{"formula": "K3MnCr2S6", "sg": "C2/m", "xc": "HSE06", "theoretical band gap [eV]": 0.8}
{"formula": "RbCo2SnCl8", "sg": "R-3", "xc": "HSE06", "theoretical band gap [eV]": 0.8}
{"formula": "MnGe2I6", "sg": "P-31m", "xc": "HSE06", "theoretical band gap [eV]": 3.0}
{"formula": "NaInAl2Br8", "sg": "P-3m1", "xc": "HSE06", "theoretical band gap [eV]": 4.2}
{"formula": "NbNi2TeSe2", "sg": "P2_1/m", "xc": "HSE06", "theoretical band gap [eV]": 0.0}
{"formula": "Sr2OsO5(OH)", "sg": "P1", "xc": "HSE06", "theoretical band gap [eV]": 1.6}
{"formula": "CdAl4As4Se", "sg": "R3m", "xc": "HSE06", "theoretical band gap [eV]": 2.2}
{"formula": "K2Ru3O8", "sg": "C2/m", "xc": "HSE06", "theoretical band gap [eV]": 1.4}
{"formula": "CuPd3O6", "sg": "Cmmm", "xc": "HSE06", "theoretical band gap [eV]": 0.7}
{"formula": "CaLa2O4", "sg": "Pnma", "xc": "HSE06", "theoretical band gap [eV]": 4.5}
{"formula": "Ag3CuRh2O6", "sg": "C2/m", "xc": "r2SCAN", "theoretical band gap [eV]": 0.0}
{"formula": "Tl2Mn(H2P2O7)2·2H2O", "sg": "P-1", "xc": "HSE06", "theoretical band gap [eV]": 5.0}
{"formula": "KAuTe", "sg": "Pmma", "xc": "HSE06", "theoretical band gap [eV]": 1.2}
{"formula": "SrZrO3", "sg": "R-3", "xc": "HSE06", "theoretical band gap [eV]": 6.3}
{"formula": "Sr3MoN4", "sg": "C2/c", "xc": "HSE06", "theoretical band gap [eV]": 3.0}
{"formula": "Cu2Cr2O7", "sg": "Fdd2", "xc": "HSE06", "theoretical band gap [eV]": 2.0}